Simulation summary

| Compound | Symmetry | Case | Method | Remark | EB(W 4f) − EB(W 4f, perfect crystal) [eV] |
|---|---|---|---|---|---|
| 2H-WSe2 | P63/mmc | Ti on W's site, 2H polytype, at the measured lattice, charge -2, atom: W with 6 Se at 2.52 to 2.53 Å, 3.3 Å from the defect | HSE06 ΔSCF on r2SCAN geometries | such values missed their lab check, which had only other elements | -0.92 |